{"compound": "tetragonal PtNi4", "space_group": "I4/mmm", "system": "ferromagnetic", "method": "PBEsol", "V/N [Å^3/atom]": 11.5}
{"compound": "CdMnSSe", "space_group": "Pmm2", "method": "r2SCAN", "orientationally averaged effective hole mass (harmonic average) [m_e]": 0.559, "max. atomic spin moment ms [μ_B]": 4.327}
{"compound": "monoclinic AuInGeSe2S2", "space_group": "C2", "system": "+0.8% strain applied along the [100] axis", "method": "HSE06", "CBM effective mass [m_e]": 0.17}
{"compound": "tetragonal Ru3CoAl4", "space_group": "I4/mmm", "system": "biaxially strained by +1.5% in the (110) plane, cell otherwise fixed", "method": "r2SCAN", "nearest-neighbor distance averaged over all atoms [Å]": 2.570, "shortest Al–neighbor distance in the first coordination shell [Å]": 2.563, "largest Al–ligand distance in the first coordination shell [Å]": 3.057}
{"compound": "Cs2TiF2Br4", "space_group": "C2/m", "method": "B3PW91", "calculated minimum vertical band gap [eV]": 3.220}
{"compound": "Ru4Ni5", "space_group": "I4/mmm", "method": "HSE06", "average DOS within approximately ±0.2 eV of the Fermi level [states/eV per atom]": 0.927, "polycrystalline shear modulus in the Voigt-Reuss-Hill approximation [GPa]": 112.5, "E_VRH [GPa]": 295.8, "elastic tensor component C11 [GPa]": 440.5, "elastic tensor component C12 [GPa]": 138.1, "elastic tensor component C13 [GPa]": 205.9}
{"compound": "Mn2IrRh2PtAl2", "space_group": "P-4m2", "system": "P-4m2 order with 100% unlike pairs", "method": "r2SCAN", "V/N [Å^3/atom]": 13.8}
{"compound": "rhombohedral MnIr2Al4", "space_group": "R-3m", "method": "vdW-DF-cx", "magnetization M [Bohr magnetons per atom]": 0.44}